With PBEsol ΔSCF on r2SCAN+rVV10 geometries, we obtain for a surface O atom (bonded to 3 Hf, and to B of the adsorbate; 2.7 Å below the adsorbate-free surface's top heavy atom) beside intact adsorbed BF3 on amorphous HfO<sub>2</sub> with 6.7 F atoms/nm² (adsorbed at an areal density of 0.84/nm²) (remark: its lab check passed, but had no case like this; one small patch, and a learned potential made the glass; the surface is metastable, as it has a lower form) a core-level O 1s binding energy (from the vacuum level of the adsorbate-free surface, calibrated to one measured line) of 537.30 eV and a core-level O 1s binding-energy shift (relative to the substrate's own line) of 1.52 eV.
Calculations on N on O's site next to Sn on Ga's site in InGaZnO4 in P2/m (with its cations ordered, on the O site with 2 Ga + 2 Zn neighbours at a mean 2.03 Å, net spin 1 μB at charge +3 and 0 μB at charge +2) with DD-r2SCAN (remark: one charge is never the lowest (negative U); the pair isn't bound at some charges) yield a transition level above valence band (+3/+2) of 1.19 eV and a transition level below conduction band (+3/+2) of 2.90 eV.
Calculations on a stack of 6 MoS<sub>2</sub> monolayers in AbA BcB CaC BcB AbA BcB order (stacking sequence read from the bottom up, capital letters denote anions) with DFT-LDA (remark: not checked against measurements) yield a valence band maximum relative to the vacuum above of -5.377 eV and a conduction band minimum relative to the vacuum above of -4.619 eV.
Calculations on the C<sub>Si</sub>–S<sub>O</sub> center in quartz (SiO<sub>2</sub>) in P3<sub>2</sub>21 (charge +1, spin 1/2, about C1 symmetry, nucleus: Si with 3 O at 1.61 Å and 1 S at 2.09 Å, 2.09 Å from the atom with the most spin) with PBEsol on HSE06 geometries yield a net spin on the atom (in its Voronoi cell) of 0.006 electrons.
Calculations on a tetragonal P4mm BaTiO<sub>3</sub>(001) ferroelectric capacitor with Fe(001) electrodes under short-circuit boundary conditions (16 cation planes thick, ending in TiO2 below and BaO above, bcc Fe strained to fit the film, abrupt single-domain model, polarized away from the top interface) with LDA on r2SCAN+rVV10 geometries (remark: not checked against measurements; carriers spilled into the film in r2SCAN+rVV10, so barriers and fields reflect a pinned band edge, not the interface) yield an out-of-plane electric field in the film (negative if it opposes the polarization) of 0.0 MV/cm.
Calculations on a Ge dangling bond (backed by two O and one Ge) near the interface of GeO2 on Ge(001) (model 2) (1.1 Å into the amorphous GeO2 from interface 1, total charge 0, reaction: Ge-H → bare Ge + H on a nearby anion) with RPBE (remark: one path at one site in one model; the products have a lower arrangement; not checked against measurements) yield a reverse barrier of 0.04 eV and a reaction energy (final less initial state) of 0.74 eV.
Calculations on the Ti<sub>Zr</sub>–O<sub>i</sub> center in monoclinic ZrO<sub>2</sub> in P2<sub>1</sub>/c (q = +1, S = 1/2, approximately C1 symmetry) with DD-PBE0 on HSE06 geometries yield a net spin on all the O atoms of 1.03 electrons, a net spin on all the Ti atoms of -0.01 electrons and a net spin on all the Zr atoms of -0.02 electrons.
With HSE06 hybrid DFT, we obtain for C_i near the SiO<sub>2</sub>/4H-SiC(1-100) interface (1.0 Å into the amorphous SiO2 from interface 2, bonded to 1 C + 1 O at charge +2, bonded to 1 C + 1 O + 1 Si at charge -2) (remark: one site in one model; shallow levels aren't counted; includes a wider rearrangement of the stack; the defect moves or rebonds away from this site) a stable charge with the Fermi level at the VBM of 4H-SiC of 2 e and a stable charge with the Fermi level at the CBM of 4H-SiC of 0.00 e.
Calculations on the band of the O-H stretch of OH bonded to two Al (one mode per cell) at the reacting site after the step O-H* + Ru(EtCp)2 → O-Ru(EtCp)* + EtCpH on hydroxylated α-Al<sub>2</sub>O<sub>3</sub>(0001) (15.3 bridging OH/nm²) (simulation cell of 1.4 nm²) with GGA-PBEsol (remark: not checked against measurements; the product may have lower forms; rough, from few k-points) yield an infrared intensity (per cell, summed over both in-plane directions) of 3.3 km/mol.
With r2SCAN+rVV10, we obtain for t-phase ZrO<sub>2</sub> (space group P42/nmc) with 6.25 cation% Sn (Zr<sub>30</sub>Sn<sub>2</sub>O<sub>64</sub> SQS supercell, one configuration, matched to the polar phase's (111) plane at -2% biaxial strain, own lowest-energy orientation) a mean Born effective charge of Sn of 4.43 e, a mean Born effective charge of Zr of 5.40 e and a mean Born effective charge of O of -2.67 e.
Calculations on a single Ru adatom on Ta(110) with Ge in a quarter of its top layer with RPBE (remark: not checked against measurements; a lower route may have been missed; probably depends on the cell's size; the clean slab's structure differs between functionals; the added element's arrangement is assumed) yield a hopping diffusion barrier in the easiest direction of 1.030 eV.
Calculations on a Ga atom (neighbours O at 1.84, 1.90 and 1.91 Å; nearest metal In at 3.03 Å; 1.87 Å from the defect) with the most spin in its sphere at an O vacancy with one H 2.2 Å away (charge 0; as H on metal; the missing O was bonded to 2 In and 1 Ga; the metals nearest to the vacant site are In at 1.7 Å, Ga at 1.9 Å, In at 2.9 Å, Zn at 3.2 Å and In at 3.4 Å) in amorphous mixed oxide of indium, gallium and zinc in the atomic proportions 3:1:1 with r2SCAN meta-GGA (remark: a learned potential made the glass; it may ionize in a larger cell; this form is never the stable one in HSE06) yield a net s spin on the atom (in its PAW sphere) of 0.060 electrons, a net p spin on the atom (in its PAW sphere) of 0.064 electrons and a net d spin on the atom (in its PAW sphere) of 0.008 electrons.